Computed values

Compound & Symmetry & Method & Formation energy [eV/atom] & lab value \\
\hline
Ta3Nb2B6 & Amm2 & r2SCAN & -0.86 & - \\
Co9S8 & Fm-3m & r2SCAN & -0.43 & formation enthalpy = -197 kcal/mol (298 K) \\
orthorhombic Co2Ge & Pnma & r2SCAN & 0.01 & - \\
Ba4SrO5 & R-3m & r2SCAN & -2.79 & - \\
rhombohedral B6O & R-3m & r2SCAN & -0.75 & - \\
MgZnSe2 & P-4m2 & r²SCAN+rVV10 & -1.12 & - \\
orthorhombic Te5Tm & Cmcm & r²SCAN+rVV10 & -0.60 & - \\
hexagonal InMgSc & P63/mmc & r2SCAN & -0.39 & - \\